Computed values

| Crystal | Space group | System | Theory | Remark | Result |
|---|---|---|---|---|---|
| rhodium aluminide (RhAl) | Pm-3m | vacancy-mediated Sb diffusion, starting from Sb on Rh's site and a vacancy of Rh, whose lowest pair has Sb moved to Al's site | RPBE on r2SCAN geometries | not checked against measurements; may not be converged with the cell's size; the host rearranges differently round the pair and the lone vacancy | solute-vacancy binding energy (positive if they attract) 0.18 eV |
| antipolar orthorhombic Pbca Hf$_{0.5}$Zr$_{0.5}$O$_2$ with a scandium cation fraction of 12.5% and a compensating oxygen-vacancy concentration of 3.12% of O sites | - | clamped to the polar phase's (111) plane at +2% biaxial strain, in its own lowest orientation, one quasi-random Hf14Zr14Sc4O62 cell | r2SCAN+rVV10 | - | effective coordination number of Sc 6.2; mean bond length of Sc 2.146 Å; effective coordination number of Hf 6.6; mean bond length of Hf 2.135 Å; effective coordination number of Zr 6.5; mean bond length of Zr 2.152 Å |
| As substituting for Si at the coincidence interface of C54 TiSi2(001) with N-terminated wurtzite AlN(000-1) | - | substituting on the most compressed Si site, one solute atom per 0.79 nm², matched at 4:9 surface cells, rotated by 0.1°, AlN strained by 2.5% and 1.9%, with a the shortest axis and c the longest | r2SCAN | not checked against measurements; an idealized interface, with no sites tried inside the AlN | segregation energy from a substitutional site in bulk TiSi2 (negative if bound) -0.07 eV |
| titanium disilicide (TiSi$_2$) | Cmcm | N$_\text{i}$, most stable site, N next to 3 Si and 2 Ti | r2SCAN | rough, from a coarse k-mesh | relaxation volume 9.4 Å³ |
| loss of H⁺ from the neutral complex [TaF$_2$(OH)$_3$(H$_2$O)] to give [TaOF$_2$(OH)$_2$(H$_2$O)]⁻ in water | - | - | ωB97M-V/SMD//B3LYP-D4 with 12 explicit outer waters | this method missed its lab check; the method's mean absolute error on like measurements is 1.6 log units | pKa at 25 °C 3.1; standard Gibbs energy of reaction at 25 °C 17.6 kJ/mol |
| amorphous Al2O3 on amorphous InGa3Zn2O8 | - | O atom (bonded to 2 Al at 1.76 to 1.78 Å and 1 Ga at 1.85 Å; 2.0 Å from the defect's centre; 0.5 Å into the amorphous Al2O3 from the interface) at an O vacancy (charge +2; 1.9 Å into the amorphous Al2O3 from the interface) in a stack | r2SCAN ΔSCF on HSE06 geometries | atoms' shifts narrowly missed their lab check; one small model of the interface | core-level O 1s binding-energy shift (relative to the same atom without the defect) 0.99 eV |
| an extra Ag atom in hydrogenated amorphous carbon (a-C:H) with 36% H | - | charge -1, mean over cells' lowest sites | r2SCAN | the glass is a bond-switching model | Bader charge of Ag 0.18 e; net spin moment 0.0 μB |
| reaction Mo(PhEt)2* → Mo(PhEt)* + PhEt* on Mo(111) | - | PhEt: ethylbenzene | harmonic transition-state theory on optB88-vdW//rev-vdW-DF2 | the same calculation in rev-vdW-DF2 missed its lab check on barriers | log10 of the backward rate constant in s⁻¹ (300 °C, per site at unit coverages) -14.2; log10 of the reaction probability per collision from the gas (300 °C) 0.0 |
| (001) face of silicon (2×1 structure, rest of the surface covered with H) | - | band of the antisymmetric Ge-H stretch of GeH3 bonded to Ge (2 modes per cell) at the reacting site after the step Ge2H6(g) → Ge2H5* + H* (at the two atoms of one dimer (bare Si and bare Ge)), 2.4 nm² cell | rev-vdW-DF2 | the product may have lower forms | harmonic wavenumber (intensity-weighted mean) 2072 cm-1 |
| unsupported (110) nanosheet comprising 8 cationic layers of m-Hf$_{0.5}$Zr$_{0.5}$O$_2$ (P21/c) | - | Hf and Zr in alternate planes, with 1 × (3 O replaced by 2 N) on each face per 38 Å² cell | r2SCAN+rVV10 | not checked against measurements | mean cation Bader charge in cation layer 7 (counted from the face with the higher vacuum level) 2.54 e; mean cation Bader charge in cation layer 8 (counted from the face with the higher vacuum level) 2.47 e |
| aqueous-phase hydrolysis of the Ga-O linkage by H$_3$O⁺ in the GaF$_2$(H$_2$O)-OGa(OH)$_2$(H$_2$O) cluster representing Ga$_2$O$_3$ | - | 3 further explicit waters, etchant at 1 mol/L, hydrolysis | ωB97M-V/SMD//B3LYP-D4 | this method missed its lab check; includes the metal's uptake of water; the metal may hold too few waters; forms with a further bridge, which can be much lower, were left out | Gibbs energy of the reactant complex relative to the separated reactants (25 °C) -35.5 kJ/mol; Gibbs energy of the product complex relative to the separated reactants (25 °C) -25.2 kJ/mol |
| amorphous GeSe network | - | reaction Ge-Se + HF → Ge-F + H-Se of one molecule with one Ge-Se bond, at one 2.4 Å bond picked for a low product, with the attacked Ge bonded to 4 Se, and the leaving Se to 2 Ge at an angle of 94° to the bond, with the molecule beside it, before it reacts | r2SCAN+rVV10 | a learned potential made the glass | distance from the attacked Ge to the leaving Se 2.39 Å; distance from the attacked Ge to the molecule's F 3.41 Å; distance from the molecule's F to the transferred H 0.97 Å; distance from the leaving Se to the transferred H 3.30 Å |
| wurtzite GaN with Mg on 16.7% of the cation sites and Ti on 16.7% of the cation sites | - | (0001) film at -2% biaxial strain, one quasi-random Ga32Mg8Ti8N48 cell, lowest unconstrained path found for polarization reversal in 48 formula units | HSE06 on r2SCAN+rVV10 geometries | - | calculated band gap (at the transition state) 2.86 eV |
| non-crystalline In–Ga–Zn oxide with [In]:[Ga]:[Zn] = 3:1:1 | - | O atom (bonded to 4 In; 3.30 Å from the defect) at an O vacancy holding one H (charge -1; as H on metal; the missing O was bonded to 2 In and 1 Ga; nearest metals In at 2.0 Å, Ga at 2.2 Å, In at 2.3 Å, In at 3.4 Å and Ga at 3.6 Å) | r2SCAN | such values missed their lab check; a learned potential made the glass; metals trap two of the electrons, and in HSE06 such forms are almost never as stable as charge +1 | quadrupole coupling C_Q of ¹⁷O -2.07 MHz; field-gradient asymmetry η 0.44 |
| bare Cu2O(111) | - | C atom (in C11H19O2; bonded to H and 2 C) of reacted 2,2,6,6-tetramethyl-3,5-heptanedione (enol) (split into C11H19O2 (on Cu) and H (on O)), coverage 0.81 per nm² | HSE06 ΔSCF on r2SCAN+rVV10 geometries | its lab check passed, but had no case like this; another termination may be more stable; the surface is metastable, as it has a lower form; includes a rearrangement of the slab; other products may be lower; less sure, as electrons probably drifted into a level that the hole pulls down | core-level C 1s binding energy (from the vacuum level of the adsorbate-free surface, calibrated to one measured line) 289.26 eV |
| amorphous In-Ga-Zn oxide (In:Ga:Zn = 5:1:3) | - | Zn atom (bonded to 4 O; 3.11 Å from the defect) at interstitial H (charge -1; as a hydroxyl; nearest metals Zn at 2.5 Å, Zn at 2.8 Å, In at 2.8 Å, In at 2.8 Å and Zn at 2.8 Å) | LAK on r2SCAN geometries | such values missed their lab check; a learned potential made the glass; it may ionize in a larger cell; metals trap two of the electrons, and in HSE06 such forms are almost never as stable as charge +1; includes a lasting rearrangement of the glass; the sign means little, as η is near 1 | quadrupole coupling C_Q of ⁶⁷Zn -17.8 MHz |
| reaction Ir(EtCp)(cod)* → Ir(cyclo[CCH2CH2CHCHCH2CH2CH])(EtCp)* + H* on Ir(111) precovered with 3.7 CO per nm² | - | 1.61 nm² cell, cod: 1,5-cyclooctadiene | r2SCAN+rVV10//rev-vdW-DF2 | the same calculation in rev-vdW-DF2 missed its lab check on clean surfaces' barriers | activation barrier from the adsorbed reactant 0.49 eV |
| 3C-gallium monophosphide | - | Si$_\text{Ga}$–Te$_\text{P}$ complex, charge +1, spin 1/2, about C3v symmetry, nucleus: Ga with 4 P at 2.35 to 2.37 Å, 3.35 Å from the atom with the most spin, mean of 3 alike | DD-PBE0 on HSE06 geometries | this charge is never the stable one | net spin on the atom (in its Voronoi cell) 0.023 electrons |
| gas-phase ion-pair formation e⁻ + YPhCl2 → YCl2⁺ + Ph⁻ + e⁻ | - | - | B2GP-PLYP-D3(BJ)//ωB97X-D3(BJ) | not checked against measurements | thermochemical threshold energy at 0 K 9.03 eV |
| O_i near the SiO$_2$/4H-SiC interface on the polar c-plane faces | - | 7.2 Å into the 4H-SiC from interface 1, the Si face, (0001), of 4H-SiC against SiO2, bonded to 1 C + 2 Si at charge +2, bonded to 4 Si at charge -2, Fermi level at the VBM of 4H-SiC, against O2 molecules | HSE06 | one site in one model; its depth differs with its charge; not checked against measurements | formation energy (charge +1) 0.79 eV |
| non-crystalline In–Ga–Zn oxide with [In]:[Ga]:[Zn] = 1:1:4 | - | O atom (bonded to 1 Ga and 2 Zn; 3.04 Å from the defect) at an O vacancy holding one H (charge -1; as H on metal; the missing O was bonded to 1 In and 2 Zn; nearest metals Zn at 1.6 Å, Zn at 1.8 Å, In at 1.8 Å, Zn at 2.8 Å and In at 2.9 Å) | r2SCAN | not checked against measurements; a learned potential made the glass; metals trap two of the electrons, and in HSE06 such forms are almost never as stable as charge +1; without the cell's charged background, about 0.2 eV higher per unit of positive charge; with the core hole its sign may differ | initial-state O 1s binding-energy shift (relative to its element's mean in the defect-free film) -0.42 eV; initial-state O 1s binding-energy shift (relative to the same atom without the defect) 0.06 eV |
| ruthenium monosilicide (RuSi) | Pm-3m | I$_\text{i}$, most stable site, I takes a site of Si and pushes that atom out, I next to 8 Ru and 7 Si, host Si displaced off the lattice sites, I taken from I2 gas | r2SCAN+rVV10 on rescaled r2SCAN geometries | not checked against measurements; the small cell strains the interstitial, raising its energy | solution energy (without zero-point energy) 12.38 eV; solution energy (with zero-point energy from r2SCAN) 12.40 eV |
| Ga–N bond cleavage in Ga(OH)$_2$(H$_2$O)-NHGa(OH)$_2$(H$_2$O) (a cluster model of GaN) by HF together with H$_3$O⁺ in aqueous solution | - | 3 further explicit waters, etchant at 1 mol/L, its parts already together, a path on which the metal first binds the new group | LC-ωPBE-D3(BJ)/SMD//B3LYP-D4 | this method missed its lab check; rough, as its top isn't a saddle; the metal has fewer neighbors than in many solids, so may react far more easily than its film; the metal may hold too few waters; ωB97M-V's barriers on metals are below measured ones; forms with a further bridge, which can be much lower, were left out | Gibbs energy barrier at 25 °C (largest rise from the reactants or any minimum reached first) 68.0 kJ/mol; log10 of the Eyring rate per bond in s⁻¹ (25 °C, 1 mol/L of preassociated etchant) 0.9 |
| the reaction SiCl* → Cl* + Si* on Ni-terminated δ-Ni2Si(100) (axes b < a < c) precovered with 3.8 SiCl per nm² | - | 1.05 nm² cell | optB88-vdW//rev-vdW-DF2 | not checked against measurements | reaction energy (each species adsorbed separately) 0.17 eV |